DFT results

formula  case  theory  remark  desorption energy (E_des) of the etch product [eV]
a-HfO₂ with an areal fluorine density of 6.7×10¹⁴ cm⁻²  reaction Hf(acac)2* + 2 F* → Hf vacancy + HfF2(acac)2(g) at a top Hf atom (originally bonded to 5 F and 1 O), cell area 1.19 nm²  HSE06-D3(BJ)//r2SCAN+rVV10  not checked against measurements; a state may be metastable; crowded by its periodic images; one patch of a glass that a learned potential made; the surface is metastable, as it has a lower form  4.14
(112̄0)-oriented α-AlF₃  reaction Al(PMe3)* + 3 F* → Al vacancy + AlF3(PMe3)(g) at a top Al atom (originally bonded to 5 F), cell area 1.39 nm²  HSE06-D3(BJ)//r2SCAN+rVV10  not checked against measurements  4.03
a-Al₂O₃ with an areal fluorine density of 7.2×10¹⁴ cm⁻²  reaction AlH2* + F* → Al vacancy + AlH2F(g) at a top Al atom (originally bonded to 2 O and 2 F), cell area 1.11 nm²  HSE06-D3(BJ)//r2SCAN+rVV10  not checked against measurements; a state may be metastable; one patch of a glass that a learned potential made; the surface is metastable, as it has a lower form  2.75